Calculated properties

trigonal Ti3GaN4 (P3m1) by DFT-PBEsol → density ρ 4.738 g/cc, mean distance to the closest neighbouring atom 1.954 Å, a-axis lattice constant 3.217 Å, c lattice constant 10.53 Å, average Ti-site bond length (4 nearest neighbors) 1.976 Å
monoclinic Sc2GeSiO7 (Cm) by DFT-PBE → density ρ 3.707 g/cc, mean distance to the closest neighbouring atom 1.764 Å, a-axis lattice constant 6.569 Å, lattice parameter b 8.702 Å, c lattice constant 4.863 Å, β (conventional cell) 102.8 °